DFT results

Crystal  Space group  Method  Calculated smallest direct gap [eV]
Ge2N2O  Cmc21, orthorhombic  DFT-PBEsol  2.849